Relaxed structures from a DFT study of these cases:
- the etch step (*Ge)(*GeH)2GeH + H(g) → Ge-H-Ge, with the radical bridging the two atoms whose bond has parted (H• breaking the Ge-Ge chain bond) on Ge(110), with one H on each top Ge atom
- the etch step H(g) → H (on the site's own Ge), with the surface's Ge-Ge parted (the first reaction of H• near the Ge-Ge chain bond of (*Ge)(*GeH)2GeH) on Ge(110), with one H on each top Ge atom

They can include metastable forms, forms that only their symmetry keeps from distorting, and reference structures, such as a clean host or a free molecule. Many lattices were held, and may come from another functional. Learned potentials proposed many of the starting structures, and made any amorphous part.

A slab (60 Ge and 25 H atoms, net moment 1 μB), relaxed in r2SCAN+rVV10 with the first 24 atoms held:
85
Lattice="11.9997 0 0 0 11.3135 0 0 0 25" pbc="T T F"
H 2 0.518 6
H 6 0.518 6
H 10 0.518 6
H 0 3.724 6
H 4 3.724 6
H 8 3.724 6
H 2 6.175 6
H 6 6.175 6
H 10 6.175 6
H 0 9.381 6
H 4 9.381 6
H 8 9.381 6
Ge 2 1.414 7.253
Ge 6 1.414 7.253
Ge 10 1.414 7.253
Ge 0 2.828 7.253
Ge 4 2.828 7.253
Ge 8 2.828 7.253
Ge 2 7.071 7.253
Ge 6 7.071 7.253
Ge 10 7.071 7.253
Ge 0 8.485 7.253
Ge 4 8.485 7.253
Ge 8 8.485 7.253
Ge 1.999 0 9.24
Ge 10.002 0 9.24
Ge 0 4.237 9.243
Ge 3.998 4.243 9.242
Ge 8.003 4.242 9.242
Ge 1.997 5.656 9.238
Ge 6 5.655 9.237
Ge 10.003 5.656 9.238
Ge 0.001 9.895 9.243
Ge 3.998 9.897 9.242
Ge 8.004 9.896 9.242
Ge 6.001 11.303 9.226
Ge 2.002 1.409 11.241
Ge 6.001 1.407 11.221
Ge 9.999 1.409 11.242
Ge 0 2.827 11.245
Ge 4.004 2.823 11.237
Ge 7.998 2.823 11.237
Ge 1.995 7.058 11.244
Ge 6 7.07 11.233
Ge 10.007 7.058 11.245
Ge 0.001 8.488 11.249
Ge 3.997 8.481 11.237
Ge 8.005 8.48 11.237
Ge 2.013 0.002 13.242
Ge 9.989 0.002 13.244
Ge 4.016 4.227 13.238
Ge 7.986 4.228 13.238
Ge 2.007 5.639 13.24
Ge 9.996 5.639 13.242
Ge 6.001 5.658 13.229
Ge 0.001 9.913 13.245
Ge 4.007 9.897 13.242
Ge 7.994 9.898 13.241
Ge 6 11.305 13.204
Ge 0.001 4.228 13.251
Ge 2.03 1.422 15.227
Ge 9.976 1.424 15.228
Ge 0.004 2.786 15.224
Ge 1.997 7.081 15.211
Ge 6.001 7.077 15.213
Ge 10.004 7.083 15.211
Ge 0.001 8.472 15.209
Ge 4 8.463 15.216
Ge 8 8.465 15.215
Ge 3.93 2.952 15.318
Ge 8.075 2.954 15.318
H 6.003 0.522 16.2
Ge 6.003 2.054 16.235
H 3.517 4.021 16.357
H 8.487 4.023 16.357
H 2.03 0.514 16.482
H 9.976 0.518 16.484
H 0.005 3.695 16.48
H 1.982 6.194 16.48
H 6.001 6.162 16.464
H 10.019 6.196 16.481
H 0.002 9.366 16.474
H 4.004 9.367 16.474
H 7.996 9.368 16.474
H 6.003 2.463 17.72

A slab (60 Ge and 25 H atoms, net moment 1 μB), relaxed in r2SCAN+rVV10 with the first 24 atoms held:
85
Lattice="11.9997 0 0 0 11.3135 0 0 0 25" pbc="T T F"
H 2 0.518 6
H 6 0.518 6
H 10 0.518 6
H 0 3.724 6
H 4 3.724 6
H 8 3.724 6
H 2 6.175 6
H 6 6.175 6
H 10 6.175 6
H 0 9.381 6
H 4 9.381 6
H 8 9.381 6
Ge 2 1.414 7.253
Ge 6 1.414 7.253
Ge 10 1.414 7.253
Ge 0 2.828 7.253
Ge 4 2.828 7.253
Ge 8 2.828 7.253
Ge 2 7.071 7.253
Ge 6 7.071 7.253
Ge 10 7.071 7.253
Ge 0 8.485 7.253
Ge 4 8.485 7.253
Ge 8 8.485 7.253
Ge 1.999 0.005 9.241
Ge 5.997 0 9.241
Ge 10.002 0 9.241
Ge 0.001 4.243 9.242
Ge 3.998 4.243 9.242
Ge 8 4.25 9.23
Ge 1.999 5.661 9.243
Ge 5.998 5.659 9.241
Ge 10.002 5.658 9.24
Ge 0.002 9.899 9.24
Ge 3.996 9.9 9.239
Ge 7.999 9.901 9.238
Ge 1.999 1.414 11.242
Ge 6.003 1.416 11.237
Ge 9.997 1.416 11.237
Ge 4.001 2.831 11.243
Ge 8 2.832 11.226
Ge 11.998 2.832 11.244
Ge 1.999 7.067 11.248
Ge 5.995 7.074 11.235
Ge 10.003 7.075 11.235
Ge 0.004 8.497 11.247
Ge 3.993 8.496 11.245
Ge 7.999 8.484 11.235
Ge 1.999 0.014 13.249
Ge 6.013 0.009 13.237
Ge 9.983 0.012 13.239
Ge 4.014 4.239 13.244
Ge 11.986 4.24 13.247
Ge 8.002 4.251 13.205
Ge 2 5.639 13.243
Ge 6.007 5.658 13.238
Ge 9.994 5.661 13.239
Ge 4.002 9.912 13.244
Ge 7.999 9.894 13.233
Ge 11.994 9.914 13.246
Ge 1.998 1.457 15.221
Ge 4.026 2.815 15.224
Ge 11.968 2.815 15.229
Ge 2 7.077 15.209
Ge 5.999 7.088 15.215
Ge 10.001 7.09 15.217
Ge 0.006 8.471 15.217
Ge 3.995 8.47 15.215
Ge 8 8.474 15.218
Ge 5.916 1.273 15.323
Ge 10.068 1.279 15.326
Ge 7.988 2.174 16.238
H 7.985 3.706 16.175
H 5.494 0.204 16.357
H 10.489 0.204 16.365
H 2.002 0.546 16.475
H 4.029 3.714 16.478
H 11.971 3.72 16.488
H 2 6.18 16.473
H 6.002 6.18 16.47
H 9.997 6.181 16.471
H 0.022 9.356 16.487
H 3.98 9.354 16.485
H 7.999 9.388 16.47
H 7.988 1.787 17.73

A slab (60 Ge and 25 H atoms, net moment 1 μB), relaxed in r2SCAN+rVV10 with the first 24 atoms held:
85
Lattice="11.9997 0 0 0 11.3135 0 0 0 25" pbc="T T F"
H 2 0.518 6
H 6 0.518 6
H 10 0.518 6
H 0 3.724 6
H 4 3.724 6
H 8 3.724 6
H 2 6.175 6
H 6 6.175 6
H 10 6.175 6
H 0 9.381 6
H 4 9.381 6
H 8 9.381 6
Ge 2 1.414 7.253
Ge 6 1.414 7.253
Ge 10 1.414 7.253
Ge 0 2.828 7.253
Ge 4 2.828 7.253
Ge 8 2.828 7.253
Ge 2 7.071 7.253
Ge 6 7.071 7.253
Ge 10 7.071 7.253
Ge 0 8.485 7.253
Ge 4 8.485 7.253
Ge 8 8.485 7.253
Ge 2.002 0 9.237
Ge 9.995 0.003 9.235
Ge 0.007 4.24 9.235
Ge 7.998 4.242 9.239
Ge 10.006 5.647 9.229
Ge 2.004 5.658 9.239
Ge 5.998 5.656 9.237
Ge 4.003 9.901 9.239
Ge 7.997 9.899 9.239
Ge 11.995 9.908 9.231
Ge 5.998 0.007 9.251
Ge 4.004 4.237 9.251
Ge 2.003 1.413 11.235
Ge 10.001 1.415 11.231
Ge 0.004 2.831 11.234
Ge 8.002 2.831 11.238
Ge 1.991 7.095 11.219
Ge 5.998 7.065 11.234
Ge 10.01 7.054 11.223
Ge 4.003 8.494 11.24
Ge 8.012 8.462 11.218
Ge 11.993 8.5 11.225
Ge 6.005 1.413 11.265
Ge 4.001 2.828 11.263
Ge 2.016 0.012 13.236
Ge 0.007 4.247 13.226
Ge 7.991 4.235 13.237
Ge 3.977 4.277 13.242
Ge 10.001 5.644 13.222
Ge 1.985 5.695 13.217
Ge 5.996 5.66 13.237
Ge 0.007 9.913 13.222
Ge 4.01 9.9 13.246
Ge 8.022 9.861 13.215
Ge 6.033 11.279 13.245
Ge 10 11.31 13.22
Ge 1.959 1.447 15.203
Ge 10.02 1.426 15.189
Ge 8.049 2.801 15.201
Ge 11.981 2.816 15.195
Ge 1.986 7.111 15.209
Ge 6.003 7.084 15.215
Ge 10.016 7.066 15.197
Ge 8.02 8.446 15.207
Ge 4.003 8.472 15.222
Ge 11.989 8.49 15.196
Ge 6.339 1.119 15.361
Ge 3.665 3.139 15.363
H 5.004 2.124 15.797
H 6.776 0.091 16.429
H 10.01 0.527 16.45
H 3.205 4.173 16.418
H 1.985 0.558 16.47
H 8.028 3.683 16.465
H 11.983 3.714 16.456
H 1.953 6.215 16.469
H 5.998 6.167 16.465
H 10.037 6.163 16.455
H 8.047 9.342 16.467
H 4.01 9.384 16.475
H 11.969 9.391 16.455

A slab (60 Ge and 25 H atoms, net moment 1 μB), relaxed in r2SCAN+rVV10 with the first 24 atoms held:
85
Lattice="11.9997 0 0 0 11.3135 0 0 0 25" pbc="T T F"
H 2 0.518 6
H 6 0.518 6
H 10 0.518 6
H 0 3.724 6
H 4 3.724 6
H 8 3.724 6
H 2 6.175 6
H 6 6.175 6
H 10 6.175 6
H 0 9.381 6
H 4 9.381 6
H 8 9.381 6
Ge 2 1.414 7.253
Ge 6 1.414 7.253
Ge 10 1.414 7.253
Ge 0 2.828 7.253
Ge 4 2.828 7.253
Ge 8 2.828 7.253
Ge 2 7.071 7.253
Ge 6 7.071 7.253
Ge 10 7.071 7.253
Ge 0 8.485 7.253
Ge 4 8.485 7.253
Ge 8 8.485 7.253
Ge 9.996 0.005 9.237
Ge 0.002 4.238 9.236
Ge 4.001 4.242 9.233
Ge 7.996 4.236 9.244
Ge 10.001 5.647 9.233
Ge 1.999 5.658 9.237
Ge 6 5.657 9.236
Ge 4.003 9.903 9.236
Ge 8.001 9.903 9.237
Ge 11.99 9.903 9.236
Ge 1.998 11.308 9.235
Ge 6 0.007 9.258
Ge 2.003 1.401 11.234
Ge 10 1.404 11.242
Ge 0.004 2.818 11.229
Ge 3.995 2.829 11.225
Ge 7.999 2.819 11.245
Ge 10.002 7.046 11.236
Ge 1.989 7.102 11.212
Ge 6.009 7.081 11.222
Ge 4.005 8.495 11.233
Ge 8.019 8.479 11.223
Ge 11.983 8.499 11.238
Ge 5.996 1.41 11.281
Ge 0.013 4.236 13.217
Ge 7.969 4.222 13.245
Ge 3.976 4.301 13.165
Ge 9.994 5.617 13.229
Ge 1.971 5.701 13.206
Ge 5.993 5.669 13.21
Ge 3.995 9.885 13.248
Ge 8.011 9.865 13.232
Ge 11.993 9.905 13.245
Ge 2.003 11.31 13.239
Ge 9.992 0.007 13.254
Ge 6.002 11.279 13.276
Ge 3.966 2.916 15.129
Ge 2.045 1.447 15.196
Ge 10.032 1.472 15.215
Ge 0.043 2.828 15.199
Ge 10.023 7.035 15.2
Ge 1.996 7.085 15.213
Ge 5.999 7.061 15.208
Ge 8.024 8.407 15.204
Ge 4.005 8.455 15.222
Ge 11.993 8.465 15.213
Ge 8.004 2.827 15.252
Ge 6.439 0.978 15.46
H 7.389 11.234 16.082
H 0.053 3.74 16.45
H 3.979 3.778 16.417
H 2.071 0.57 16.471
H 10.039 0.569 16.474
H 5.304 1.045 16.498
H 7.992 3.735 16.496
H 5.991 6.137 16.451
H 10.038 6.136 16.462
H 1.986 6.156 16.45
H 8.062 9.258 16.493
H 4.012 9.366 16.477
H 11.971 9.359 16.477
